1. the reaction Ru(CH3CH(CH2)CH3)F4* → Ru(CH3C(CH2)CH3)F4* + H* on Al-terminated RuAl(100): rev-vdW-DF2 (remark: this method missed its lab check) activation energy from the adsorbed reactant 1.99 eV
2. reaction CH3CH* → CH2CH* + H* on Si-terminated ZrSi2(021) (axes c < a < b): rev-vdW-DF2 (remark: this method missed its lab check) activation energy from the adsorbed reactant 0.48 eV
3. Zn(C₂H₅)(acac)* → Zn(C₂H₅)* + acac* on Ir(111), acac: acetylacetonate: r2SCAN+rVV10//rev-vdW-DF2 (remark: the same calculation in rev-vdW-DF2 missed its lab check) activation energy from the adsorbed reactant 0.79 eV, ETS relative to the gas-phase reactant -2.51 eV
4. CH₃C(C)CHCC(ads) → CH₃C(C)CHC(ads) + C(ads) on Ru(0001): RPBE//rev-vdW-DF2 activation energy from the adsorbed reactant 0.96 eV
5. the reaction AlH2(N(CH3)2)* → AlH(N(CH3)2)* + H* on Mo(110): optB88-vdW//rev-vdW-DF2 (remark: the same calculation in rev-vdW-DF2 missed its lab check) activation energy from the adsorbed reactant 0.03 eV, ETS relative to the gas-phase reactant -3.05 eV
6. reaction CH₂NH* → CH₂* + NH* on Si-terminated IrSi(011) (axes b < a < c): optB88-vdW//rev-vdW-DF2 (remark: the same calculation in rev-vdW-DF2 missed its lab check) activation energy from the adsorbed reactant 1.72 eV, ETS relative to the gas-phase reactant 0.09 eV
7. the reaction COOH* → CO* + OH* on Al/Ni-terminated NiAl(110): RPBE//rev-vdW-DF2 activation energy from the adsorbed reactant 0.55 eV
8. HN(CH₃)₂(ads) → N(CH₃)₂(ads) + H(ads) on TiSi(210) (Si termination, b < c < a setting): RPBE//rev-vdW-DF2 activation energy from the adsorbed reactant 1.18 eV, ETS relative to the gas-phase reactant 0.54 eV
9. bond-breaking step that turns adsorbed CH₃CH into adsorbed CH₂CH plus hydrogen adatom on Al/Rh-terminated RhAl(110): optB88-vdW//rev-vdW-DF2 (remark: the same calculation in rev-vdW-DF2 missed its lab check) activation energy from the adsorbed reactant 0.57 eV
10. decomposition of adsorbed Ta((CH₃)₃CN) to an adsorbed Ta atom and adsorbed (CH₃)₃CN on the Si-terminated (10-12) surface of TaSi₂: RPBE//rev-vdW-DF2 activation energy from the adsorbed reactant 1.09 eV
11. the reaction SiCl2I* → SiCl2* + I* on Si-terminated tetragonal MoSi2(112): r2SCAN+rVV10//rev-vdW-DF2 (remark: the same calculation in rev-vdW-DF2 missed its lab check) activation energy from the adsorbed reactant 0.20 eV
12. reaction Rh(cod)(Cp)* → Rh(cyclo[CH2CH2CHCHCH2CHCHCH])(Cp)* + H* on Rh(111), cod: 1,5-cyclooctadiene: rev-vdW-DF2 (remark: this method missed its lab check) activation energy from the adsorbed reactant 0.83 eV, ETS relative to the gas-phase reactant -0.71 eV
13. Al(C₂H₅)Cl₂* → AlCl₂* + C₂H₅* on Al/Ir-terminated IrAl(110): optB88-vdW//rev-vdW-DF2 (remark: the same calculation in rev-vdW-DF2 missed its lab check; an earlier saddle may be higher) activation energy from the adsorbed reactant 0.22 eV, ETS relative to the gas-phase reactant -1.84 eV
14. Ni(cyclo[CCHCHCHCH])(CH₂CHCH₂)* → Ni(CH₂CHCH₂)* + cyclo[CCHCHCHCH]* on Si-terminated NiSi₂(111): RPBE//rev-vdW-DF2 (remark: the barrier may be far too high, as the path may not begin at the reactant's lowest pose) activation energy from the adsorbed reactant 0.33 eV
15. reaction SiCH3* → CH3* + Si* on Si-terminated PtSi(011) (axes b < a < c): optB88-vdW//rev-vdW-DF2 (remark: the same calculation in rev-vdW-DF2 missed its lab check) activation energy from the adsorbed reactant 1.46 eV
16. decomposition of adsorbed Mo(NH)(CO)₃ to adsorbed Mo(NH)(CO)₂ and CO over the Mo/N-terminated (001) surface of β-Mo₂N: optB88-vdW//rev-vdW-DF2 (remark: the same calculation in rev-vdW-DF2 missed its lab check; only an estimate, as no saddle converged) activation energy from the adsorbed reactant 0.36 eV